Simulation summary

formula, system, theory, remark, Arrhenius activation energy of the reaction from the adsorbed state at 250 °C [eV], "log10 of the first-order rate constant for reaction of the adsorbed species, in s⁻¹, at 250 °C", log10 of the reverse rate constant in s⁻¹ at 250 °C, log10 of the reaction probability at 250 °C
non-crystalline SiO2 with 4.1 surface OH groups per square nanometer, "reaction C4H12NSi* + H2O → C4H13NOSi + H* at a full inhibitor layer of bis(dimethylamino)dimethylsilane (bound by SiMe2(NMe2)2 + H* → SiC4H12N* + C2H7N; 2.1 per nm²), 1.45 nm² slab cell, gas phase at 10 Pa", transition-state theory on rev-vdW-DF2//r2SCAN+rVV10, r2SCAN+rVV10 missed its lab check on layers' densities and losses; one patch of a glass that a learned potential made; the slab has a lower form, 1.51, -2.2, 1.0, -13.9